compound	functional	remark	binding energy of the free neutral atom to the sheet (positive if bound) [eV]
interstitial nitrogen within the layer of free-standing single-layer 2H-MoS$_{2}$	HSE06	the same atoms are lower as another defect; not checked against measurements	0.64
interstitial carbon within the layer of free-standing single-layer 2H-MoSe$_{2}$	rev-vdW-DF2	the same atoms are lower as another defect; not checked against measurements	4.27
Ti/2H-WS$_{2}$ (adatom on a free-standing monolayer, ε$_{xx}$ = ε$_{yy}$ = +4%)	r²SCAN+rVV10	not checked against measurements	2.90
an adatom of Ti on free-standing monolayer 2H-MoTe2	HSE06	the same atoms are lower as another defect; not checked against measurements	1.39